First-principles data

At the HSE06 hybrid DFT level, a sulfur-on-cadmium antisite (SCd) in Mg5CdS6 (space group C2/m) shows a double donor level (2+/+) above Ev of 0.45 eV, a double donor level (2+/+) below Ec of 2.62 eV, a donor level (+/0) above Ev of 1.06 eV, a donor level (+/0) below Ec of 2.00 eV, a transition level (0/2-) above Ev of 1.29 eV and a transition level (0/2-) below Ec of 1.77 eV. At the HSE06 hybrid DFT level, a (10-10) slab of La3CuSnS7 (space group P6_3) (top layer S, then S and La, from the bulk band edges) shows a VBM depth below vacuum of 6.12 eV. According to r2SCAN meta-GGA, a (110) slab of TiPt8 (space group I4/mmm) (top layer 3 Pt, then TiPt2) has a surface relaxation Δz of the outer Pt atoms (relative to the slab center, outward positive) of -0.06 Å. According to r2SCAN+rVV10 with HSE06 band edges, Zr on Dy's site in NaDySe2 (space group R-3m) (remark: further charges may be stable) has a N_unpaired (excluding 4f, q = +1) of 0.00 and a N_unpaired (excluding 4f, q = 0) of 1. According to r2SCAN with HSE06 band edges, a calcium self-interstitial (Ca(i)) in cubic perovskite CsCaF3 has an unpaired-electron count n_unp at a net charge of +2 of 0.00, an unpaired-electron count n_unp at a net charge of +1 of 1 and an unpaired-electron count n_unp at a net charge of 0 of 0.00. According to HSE06 hybrid DFT, a (110) slab of MgZn2S3 (space group Cmc2_1) (top layer MgZnS2, then MgZnS2, from the bulk band edges) has an electron affinity χ of 2.97 eV. At the r2SCAN with HSE06 band edges level, the oxygen vacancy (VO) in Pb4Zr3TiO12 (space group P1) (1a position (0.5, 0.91, 0.01), optimal growth conditions for forming this defect) (remark: further charges may be stable) shows a formation energy at the VBM for charge state +2 of -3.15 eV, a formation energy at the VBM for charge state +1 of -0.21 eV and a formation energy at the VBM for charge state 0 of 2.57 eV. At the r2SCAN meta-GGA level, the (-131) surface of Pr2Mn3Sb4S12 (space group P-1) (ending in S over PrSb, from the bulk band edges) (remark: 4f levels left out) shows a VBM depth below vacuum of 4.69 eV. According to r2SCAN with HSE06 band edges, a hydrogen interstitial (H(i)) in Ca(N3)2 (space group Fddd) has a donor level (+/0) above Ev of 2.12 eV, a donor level (+/0) below Ec of 2.65 eV, an acceptor level (0/-) above Ev of 3.25 eV and an acceptor level (0/-) below Ec of 1.51 eV. According to r2SCAN meta-GGA, a (110) slab of α-Sr (top layer Sr, then Sr) has a surface energy σ of 0.42 J m-2. According to r2SCAN with HSE06 band edges, a substitutional oxygen impurity at the phosphorus site (OP) in CuIn2PS2 (space group I-4m2) (in the growth environment that most promotes this defect) (remark: further charges may be stable) has a formation energy at the VBM for charge state -1 of 2.30 eV. According to r2SCAN meta-GGA, a (101) slab of Hf4NiP (space group P4/mcc) (top layer 2 Hf, then NiP) has a surface relaxation Δz of the outer Hf atoms (relative to the slab center, outward positive) of -0.15 Å. At the r2SCAN meta-GGA level, the (010) surface of marcasite LiO2 (space group Pnnm) (ending in O over Li, from the bulk band edges) shows an electron affinity χ of 5.24 eV. At the r2SCAN meta-GGA level, a (001) slab of Ba3ZnON2 (space group P4/mmm) (top layer Ba, then N and, on the other side, top layer BaO, then Ba) (remark: The ionisation energy lies outside the usual range, so it may be wrong) shows a mean surface energy γ of 0.57 J m-2, a depth of empty surface states below the conduction band minimum of 0.56 eV and an isotropic part of the mean tensile surface stress of 1.9 N/m. At the HSE06 hybrid DFT level, a (201) slab of α-SrCr2O4 (top layer Sr (out of SrO8), then 8 O (out of SrO8) and Sr2Cr8, from the bulk band edges) shows an electron affinity χ of 1.11 eV. At the r2SCAN meta-GGA level, the (001) surface of V5B6 (space group Cmmm) (ending in V3B2 over V2B4) shows a vacuum work function of 4.36 eV. At the r2SCAN with HSE06 band edges level, a substitutional gadolinium impurity at the zirconium site (GdZr) in ferroelectric orthorhombic ZrO2 shows a full width at half maximum of the emission band at 300 K for electron capture at charge 0 of 0.65 eV. At the r2SCAN with HSE06 band edges level, Zn vacancy in Mg5ZnO6 (space group C2/m) (in the growth that favours it most) (remark: further charges may be stable) shows a formation energy for EF in the middle of the band gap of 0.62 eV. At the r2SCAN meta-GGA level, a (010) slab of NiIrO4 (space group Cmmm) (top layer O, then NiIrO2) shows a vacuum work function of 6.83 eV. According to HSE06 hybrid DFT, N migration by the vacancy mechanism in MgO (rock-salt, on O's site, paired with a vacancy of O, charge +1) (remark: this method missed its lab check) has an E_mig for diffusion in three dimensions of 2.46 eV. At the HSE06 hybrid DFT level, a (101) slab of Mn(OH)Cl (space group Pnma) (top layer Cl, then Cl and H, from the bulk band edges) shows a VBM depth below vacuum of 7.29 eV. At the r2SCAN with HSE06 band edges level, a substitutional indium impurity at the tin site (InSn) in Al4SnO7 (space group Pmn2_1) shows an unpaired-electron count n_unp at a net charge of +1 of 0.00, an unpaired-electron count n_unp at a net charge of 0 of 1 and an unpaired-electron count n_unp at a net charge of -1 of 0.00. At the HSE06 hybrid DFT level, Be on B's site next to a vacancy of B in cubic BAs (space group F-43m) shows a binding energy (p-type limit, EF = Ev, isolated defects minus complex) of 0.64 eV, a binding energy (EF = Ev + Eg/2, isolated defects minus complex) of 0.05 eV, a binding energy (n-type limit, EF = Ec, isolated defects minus complex) of -0.78 eV and a binding energy (neutral defects, isolated defects minus complex) of 0.64 eV. According to r2SCAN meta-GGA, a (210) slab of TaIrSi (space group Pnma) (top layer Si, then Ta) has a surface relaxation Δz of the outer Si atoms (relative to the slab center, outward positive) of 0.04 Å. According to r2SCAN meta-GGA, a (110) slab of LaNb3O9 (space group C2/m) (top layer 2 O (out of NbO2), then O, Nb (out of NbO2), LaO, NbO2, O, NbO2, LaO, NbO2, O, NbO2 and O and, on the other side, top layer 2 O (out of NbO2), then Nb (out of NbO2) and O) has a mean surface energy γ of 0.99 J m-2 and an isotropic part of the mean tensile surface stress of 0.2 N/m. According to r2SCAN+rVV10 with HSE06 band edges, a selenium-on-silicon antisite (SeSi) in GeSiSe3 (space group C2/m) (remark: further charges may be stable) has a zero-phonon line energy E_ZPL for capture of an electron by the defect with charge -1 of 0.83 eV, a Franck-Condon shift dFC for capture of an electron by a center of charge -1 of 0.36 eV, a mean phonon energy of the q → q − 1 electron-capture transition with q = -1 of 30 meV, a Huang–Rhys factor S (lower bound, electron capture, q = -1) of 11.7, a classical NMP barrier (e⁻ capture, initial charge state -1) of 0.15 eV and a peak photon energy emitted if electron capture by the -1 charge state is radiative of 0.47 eV. According to r2SCAN+rVV10 with HSE06 band edges, Te on Se's site in Mg3Te2Se (space group Cc) has a donor level (+/0) above Ev of 0.14 eV and a donor level (+/0) below Ec of 3.06 eV. According to r2SCAN meta-GGA, a self-trapped hole (STH) in GaAl2N3 (space group Cc) (remark: no self-trapped carrier was found) has a self-trapping energy EST of 0.00 eV. According to r2SCAN meta-GGA, a (21-30) slab of wurtzite ZnO (top layer ZnO, then ZnO) has a surface relaxation Δz of the outer Zn atoms (relative to the slab center, outward positive) of -0.27 Å and a surface relaxation Δz of the outer O atoms (relative to the slab center, outward positive) of 0.01 Å. At the PBE0 level, an oxygen self-interstitial complexed with a substitutional carbon impurity at the silicon site (O(i)–C(Si)) in α-quartz SiO2 (remark: the host may rearrange around C_Si–O_i(+2)) shows a double donor level (2+/+) above Ev of 0.96 eV. At the r2SCAN meta-GGA level, the tantalum–vacancy pair moving on the hafnium sublattice in HfO2 (space group Pca2_1) (polar orthorhombic, q=-3) shows a migration barrier along [0 0 1] of 2.75 eV, a peak energy of the highest guest-atom jump of 2.38 eV, an upper limit of the migration energy within the (0 1 0) plane of 2.85 eV and a migration barrier ΔEm in all three dimensions (upper limit) of 4.47 eV. At the r2SCAN meta-GGA level, a (10-11) slab of Co3In2S2 (space group R-3m) (top layer a half layer of CoIn, then S) shows a surface energy σ of 1.12 J m-2.